Computed values

formula  symmetry  functional  result
Ca₃GeAs₄  Pnma, #62  r2SCAN+rVV10  VBM-referenced center of mass of the occupied As 4p partial DOS -2.40 eV
CsVPS₅  P-1, #2  r2SCAN+rVV10  VBM-referenced center of mass of the occupied S 3p partial DOS -2.99 eV
TlAgCuBr₃  P2₁/m, #11  r2SCAN+rVV10  VBM-referenced center of mass of the occupied Cu 3d partial DOS -1.09 eV; Br 4p electron count per atom (filled states) 5.5; VBM-referenced center of mass of the occupied Br 4p partial DOS -3.16 eV
CsLaHgCl6  P-31c  r2SCAN+rVV10  VBM-referenced center of mass of the occupied Hg 5d partial DOS -4.83 eV; Cl 3p electron count per atom (filled states) 5.6; VBM-referenced center of mass of the occupied Cl 3p partial DOS -1.21 eV
Rb₃Tl₃CaBr₈  R-3m, #166  r2SCAN+rVV10  VBM-referenced center of mass of the occupied Br 4p partial DOS -1.36 eV
K₂UBr₆  P-31m, #162  r2SCAN+rVV10  VBM-referenced center of mass of the occupied Br 4p partial DOS -2.46 eV
Sn₂SeS₃  Pmn2₁, #31  r2SCAN+rVV10  VBM-referenced center of mass of the occupied S 3p partial DOS -2.17 eV
TlBa2BiS5  Cmc21  r2SCAN+rVV10  VBM-referenced center of mass of the occupied Bi 6s partial DOS -9.67 eV; Bi 6p electron count per atom (filled states) 2.2; S 3p electron count per atom (filled states) 4.9; VBM-referenced center of mass of the occupied S 3p partial DOS -1.78 eV
Rb2ZnU3S8  R3m  r2SCAN+rVV10  VBM-referenced center of mass of the occupied U 5f partial DOS -0.96 eV; S 3p electron count per atom (filled states) 4.6; VBM-referenced center of mass of the occupied S 3p partial DOS -2.91 eV
Cs₂Tl₂Se₃  C2/m, #12  r2SCAN+rVV10  VBM-referenced center of mass of the occupied Se 4p partial DOS -1.88 eV
Cs3In2Br9  P63/mmc  r2SCAN+rVV10  VBM-referenced center of mass of the occupied Br 4p partial DOS -1.21 eV
Cs2RbAlCl6  Fm-3m  r2SCAN+rVV10  VBM-referenced center of mass of the occupied Cl 3p partial DOS -1.22 eV
TlRe₃Se₄Cl₂  P-1, #2  r2SCAN+rVV10  VBM-referenced center of mass of the occupied Se 4p partial DOS -2.84 eV; Cl 3p electron count per atom (filled states) 5.4; VBM-referenced center of mass of the occupied Cl 3p partial DOS -3.09 eV
Ba₂AlSiP  P2₁/m, #11  r2SCAN+rVV10  VBM-referenced center of mass of the occupied P 3p partial DOS -1.74 eV
Ag₂Sc₂TiS₆  P-31m, #162  r2SCAN meta-GGA  VBM-referenced center of mass of the occupied S 3p partial DOS -2.91 eV
Au₂SiTe₃  Cc, #9  r2SCAN+rVV10  VBM-referenced center of mass of the occupied Te 5p partial DOS -3.14 eV